cerium rhodium germanide CeRhGe [Pnma, orthorhombic] by r²SCAN -> average interband ε₂ between 800 and 2500 nm 36
Ca-Y-Pt-Ga compound CaYPt2Ga4 [Amm2, orthorhombic] by r²SCAN -> average interband ε₂ between 800 and 2500 nm 25
strontium magnesium gallium germanide Sr2MgGa4Ge3 [P-4m2, tetragonal] by r²SCAN -> average interband ε₂ between 800 and 2500 nm 33
Sr-Zn-In compound Sr2ZnIn7 [P-4m2, tetragonal] by r²SCAN -> average interband ε₂ between 800 and 2500 nm 23
Mg-Hf-Pd compound MgHf2Pd9 [P4/mmm, tetragonal] by r²SCAN -> average interband ε₂ between 800 and 2500 nm 13
CaPt2 [P63/mmc] by r²SCAN -> average interband ε₂ between 800 and 2500 nm 43
RhRuO4 [I41md] by r²SCAN -> average interband ε₂ between 800 and 2500 nm 19
Ba-Pd-Cu compound BaPd3Cu2 [P6/mmm, hexagonal] by r²SCAN -> average interband ε₂ between 800 and 2500 nm 18
SnNbSe2 [P63/mmc] by r²SCAN -> average interband ε₂ between 800 and 2500 nm 13
fluorite protactinium dioxide by r²SCAN -> average interband ε₂ between 800 and 2500 nm 16
lanthanum nickel germanide La2Ni3Ge5 [Ibam, orthorhombic] by r²SCAN -> average interband ε₂ between 800 and 2500 nm 36
Sr-Ca-Y-In compound SrCaY2In4 [R-3m, rhombohedral] by r²SCAN -> average interband ε₂ between 800 and 2500 nm 18
Nb2NiSe4S2 [C2/m] by r2SCAN+rVV10 -> average interband ε₂ between 800 and 2500 nm 5.1
Ta-Fe compound TaFe5 [Cmmm, orthorhombic] by r²SCAN -> average interband ε₂ between 800 and 2500 nm 33
zirconium gold germanide ZrAuGe [Pnma, orthorhombic] by r²SCAN -> average interband ε₂ between 800 and 2500 nm 27
Hf3Ni2PdAl3 [P-62m] by r²SCAN -> average interband ε₂ between 800 and 2500 nm 28
Ni4CBi2 [I4/mmm, tetragonal] by r²SCAN -> average interband ε₂ between 800 and 2500 nm 38
Zr4RhBi2 [I4/mcm] by r²SCAN -> average interband ε₂ between 800 and 2500 nm 34
divanadium carbide [P-3m1, trigonal] by r²SCAN -> average interband ε₂ between 800 and 2500 nm 44
Cu4Sr2GeSb3 [P-4m2, tetragonal] by r²SCAN -> average interband ε₂ between 800 and 2500 nm 23
Pd-Ga-Bi compound Pd9Ga2Bi [P4/mmm, tetragonal] by r²SCAN -> average interband ε₂ between 800 and 2500 nm 41
VPd3Pt2 [Cmmm] by r²SCAN -> average interband ε₂ between 800 and 2500 nm 63
Y3AgGa2 [P-3m1] by r²SCAN -> average interband ε₂ between 800 and 2500 nm 24
half-Heusler SnCuMg by r²SCAN -> average interband ε₂ between 800 and 2500 nm 12